Simulation summary

At the r2SCAN+rVV10 level, Pd5As3 (Pmc21, No. 26) shows a crystallographic density Dx of 9.71 g/cc, a decomposition energy ΔEd (compound minus competing phases) of 44 meV atom⁻¹, a crystal binding energy relative to isolated atoms of 4.26 eV/atom and a N(EF) of 0.50 per eV per atom. At the r²SCAN level, K2Sr3Si8(2 2 1) surface (P-43m, No. 215) (remark: perhaps lowered by a distortion) shows a surface formation energy of 0.4 J m⁻². According to r2SCAN+DMFT at 300 K with a fixed double counting, Mg7Sc5Ti6S24 (P-3m1, No. 164) (double counting: fixed, bands: r2scan, kelvin: 300) has a percentage of magnetic-ion-derived states at the poorer edge of the DMFT gap Eg, reported as 0 if Eg is zero or set by a wide band of 0.00 %. According to r2SCAN+U, Mn2Si3O8 (P-4, No. 81) has a crystallographic density Dx of 3.00 g/cc and a decomposition energy ΔEd (compound minus competing phases) of 67 meV atom⁻¹. According to r²SCAN, YIrW3O12(2-1-13) surface (R-3, No. 148) has a surface formation energy of 0.7 J m⁻². At the r²SCAN level, TiMn (Pm-3m) shows a bulk modulus K of 85 GPa. According to r²SCAN, Hf2Ni3Cu4Cd2Zn (P63mc, No. 186) has a calculated band gap of 0.0 eV. According to r²SCAN, Ba3HfSe5 (P63/mcm) has a net magnetic moment μ of 0.0 μB per atom. At the r2SCAN+U level, V3MoO6 (Ia-3) (remark: the magnetic order is undecided) shows a net magnetic moment μ of 0.1 μB per atom. According to HSE06, NaBiMgIrO6 (R3, No. 146) has a calculated direct gap Eg^dir of 1.39 eV and a crystallographic density Dx of 7.55 g/cc. According to r²SCAN, BiIr2O6 (P-31m) has a net moment per magnetic atom from an unconstrained noncollinear calculation of 0.00 μ_B. When Pd0.5Co0.5 (alloy) is measured, the band gap is 0 eV (metallic, no gap). At the r²SCAN level, L10 CoPd shows a calculated band gap of 0.0 eV.